Calculated properties

Zn2STe [R3m], neutral S vacancy (site 2 of 2), 32-atom cell, from the pure elements by r²SCAN+SOC (remark: doubtful: it includes the strain energy of another functional's geometry) → defect formation energy 3.92 eV